{"formula": "monoclinic As2Se3", "case": "substitutional platinum on the arsenic site (PtAs), site 4e (3 × Se, mean bond length 2.42 Å)", "xc": "HSE06", "emission bandwidth at 300 K for hole capture by a center of charge -1 [eV]": 0.38}
{"formula": "MgZnO2", "sg": "Pmc21", "case": "Ag on Mg's site, an ordered alloy", "xc": "DD-RSH-CAM", "remark": "a charge may not be stable; this method missed its lab check on levels", "spectral width of the emission at T = 300 K (e⁻ capture, initial q = 0) [eV]": 0.71}
{"formula": "zinc-blende BP", "sg": "F-43m, #216", "case": "gold in an interstitial position (Au_{i})", "xc": "HSE06", "remark": "a lower state may be missing; a charge may not be stable; this method missed its lab check on levels", "emission bandwidth at 300 K for hole capture by a center of charge 0 [eV]": 0.35}
{"formula": "ZrSiO4", "sg": "I4_1/amd, #141", "case": "substitutional carbon on the zirconium site (CZr)", "xc": "HSE06", "emission bandwidth at 300 K for hole capture by a center of charge -1 [eV]": 1.21}
{"formula": "rutile GeO2", "sg": "P4_2/mnm, #136", "case": "substitutional iridium on the germanium site (IrGe)", "xc": "DD-RSH-CAM", "spectral width of the emission at T = 300 K (e⁻ capture, initial q = +1) [eV]": 0.67}
{"formula": "zircon-type HfSiO4", "case": "nickel in an interstitial position (Ni_{i})", "xc": "HSE06", "remark": "a lower state may be missing; this method missed its lab check on levels", "spectral width of the emission at T = 300 K (e⁻ capture, initial q = +2) [eV]": 0.80}
{"formula": "YAG (Y3Al5O12)", "sg": "Ia-3d", "case": "Co on Y's site", "xc": "HSE06", "remark": "this method missed its lab check on levels", "spectral width of the emission at T = 300 K (e⁻ capture, initial q = 0) [eV]": 0.70}
{"formula": "C-type Sc2O3", "case": "substitutional tantalum on the scandium site (TaSc), Wyckoff 24d, CN = 6 (O), d_avg = 2.12 Å", "xc": "HSE06", "remark": "a charge may not be stable", "emission bandwidth at 300 K for hole capture by a center of charge +1 [eV]": 0.71}
{"formula": "Al7BN8", "sg": "Cm, #8", "case": "cobalt in an interstitial position (Co_{i}), alloy with ordered site occupancies", "xc": "HSE06", "remark": "a lower state may be missing; this method missed its lab check on levels", "emission bandwidth at 300 K for hole capture by a center of charge 0 [eV]": 0.70}
{"formula": "cubic ZnS", "case": "substitutional nitrogen on the sulfur site (NS)", "xc": "HSE06", "remark": "not converged with the cell's size; a lower state may be missing; not checked against measurements", "spectral width of the emission at T = 300 K (e⁻ capture, initial q = 0) [eV]": 0.40}
{"formula": "alpha-GeSe", "sg": "Pnma", "case": "Bi on Se's site", "xc": "HSE06", "remark": "may be too deep; a charge may not be stable; not checked against measurements", "spectral width of the emission at T = 300 K (e⁻ capture, initial q = 0) [eV]": 0.24}
{"formula": "cubic CeO2", "case": "substitutional cadmium on the cerium site (CdCe)", "xc": "DD-RSH-CAM", "spectral width of the emission at T = 300 K (e⁻ capture, initial q = +1) [eV]": 0.88}
{"formula": "2H-MoS2", "case": "nitrogen in an interstitial position (N_{i})", "xc": "HSE06", "remark": "a lower state may be missing; this method missed its lab check on levels", "emission bandwidth at 300 K for hole capture by a center of charge -1 [eV]": 0.17}
{"formula": "YAl3N4", "sg": "Cm", "case": "Sr on Y's site, an ordered alloy", "xc": "HSE06", "remark": "not checked against measurements", "spectral width of the emission at T = 300 K (e⁻ capture, initial q = 0) [eV]": 0.61}
{"formula": "ordered AlSb0.125As0.875", "sg": "F-43m, #216", "case": "substitutional oxygen on the antimony site (OSb), alloy with ordered site occupancies", "xc": "HSE06", "remark": "a charge may not be stable; this method missed its lab check on levels", "emission bandwidth at 300 K for hole capture by a center of charge 0 [eV]": 0.39}
{"formula": "2H-MoSe2", "case": "substitutional silver on the molybdenum site (AgMo)", "xc": "DD-RSH-CAM", "remark": "a charge may not be stable", "emission bandwidth at 300 K for hole capture by a center of charge -2 [eV]": 0.17}
{"formula": "α-As2Te3", "sg": "C2/m, #12", "case": "substitutional titanium on the arsenic site (TiAs), 4i Wyckoff site, 6 Te neighbours, mean distance 2.87 Å", "xc": "HSE06", "remark": "this method missed its lab check on levels", "spectral width of the emission at T = 300 K (e⁻ capture, initial q = +1) [eV]": 0.23}
{"formula": "ordered Ga0.75Al0.25P", "sg": "P-43m, #215", "case": "substitutional nickel on the gallium site (NiGa), alloy with ordered site occupancies", "xc": "DD-RSH-CAM", "remark": "this method missed its lab check on levels", "spectral width of the emission at T = 300 K (e⁻ capture, initial q = 0) [eV]": 0.22}
{"formula": "Si2CN4", "sg": "Aea2, #41", "case": "substitutional rhodium on the carbon site (RhC)", "xc": "HSE06", "emission bandwidth at 300 K for hole capture by a center of charge -1 [eV]": 0.75}
{"formula": "HfZrO4", "sg": "Cmmm", "case": "Ce on Zr's site", "xc": "DD-RSH-CAM", "remark": "not checked against measurements", "emission bandwidth at 300 K for hole capture by a center of charge -1 [eV]": 0.81}
{"formula": "ScAl7N8", "sg": "Cm", "case": "Nb on Sc's site, an ordered alloy", "xc": "DD-RSH-CAM", "emission bandwidth at 300 K for hole capture by a center of charge +1 [eV]": 0.66}
{"formula": "ordered Mg0.75Cd0.25Te", "sg": "P-43m, #215", "case": "substitutional phosphorus on the magnesium site (PMg), alloy with ordered site occupancies", "xc": "DD-RSH-CAM", "emission bandwidth at 300 K for hole capture by a center of charge 0 [eV]": 0.52}
{"formula": "ordered In0.25Al0.75P", "sg": "P-43m, #215", "case": "substitutional copper on the aluminum site (CuAl), alloy with ordered site occupancies", "xc": "DD-RSH-CAM", "remark": "this method missed its lab check on levels", "spectral width of the emission at T = 300 K (e⁻ capture, initial q = -1) [eV]": 0.22}
{"formula": "MgZn3Se4", "sg": "P-43m", "case": "C on Zn's site, an ordered alloy", "xc": "HSE06", "spectral width of the emission at T = 300 K (e⁻ capture, initial q = +2) [eV]": 0.48}
{"formula": "ordered Ga0.5Al0.5Sb", "sg": "P-4m2, #115", "case": "substitutional ruthenium on the gallium site (RuGa), alloy with ordered site occupancies", "xc": "HSE06", "spectral width of the emission at T = 300 K (e⁻ capture, initial q = +1) [eV]": 0.22}
{"formula": "Al2SbAs", "sg": "P-4m2", "case": "Rh on Al's site, an ordered alloy", "xc": "DD-RSH-CAM", "emission bandwidth at 300 K for hole capture by a center of charge -1 [eV]": 0.26}
{"formula": "2H-MoTe2", "sg": "P63/mmc", "case": "Ge on Mo's site", "xc": "HSE06", "remark": "not converged with the cell's size", "emission bandwidth at 300 K for hole capture by a center of charge -1 [eV]": 0.17}
{"formula": "c-BAs", "case": "manganese in an interstitial position (Mn_{i})", "xc": "DD-RSH-CAM", "remark": "a lower state may be missing; this method missed its lab check on levels", "spectral width of the emission at T = 300 K (e⁻ capture, initial q = +2) [eV]": 0.19}
{"formula": "rhombohedral LaAlO3", "case": "substitutional cerium on the aluminum site (CeAl)", "xc": "HSE06", "remark": "not checked against measurements", "emission bandwidth at 300 K for hole capture by a center of charge 0 [eV]": 0.75}
{"formula": "tetragonal perovskite BaTiO3", "case": "lithium in an interstitial position (Li_{i})", "xc": "DD-RSH-CAM", "remark": "the perfect host is probably unstable at 0 K; a lower state may be missing; this method missed its lab check on levels", "emission bandwidth at 300 K for hole capture by a center of charge 0 [eV]": 0.64}
{"formula": "ferroelectric LiTaO3", "sg": "R3c, #161", "case": "copper in an interstitial position (Cu_{i})", "xc": "HSE06", "remark": "a lower state may be missing; the guest may have taken a host atom's site; this method missed its lab check on levels", "emission bandwidth at 300 K for hole capture by a center of charge +1 [eV]": 0.71}
{"formula": "MgAl2O4 spinel", "sg": "Fd-3m", "case": "interstitial Pt", "xc": "HSE06", "remark": "a lower state may be missing; this method missed its lab check on levels", "spectral width of the emission at T = 300 K (e⁻ capture, initial q = +1) [eV]": 0.75}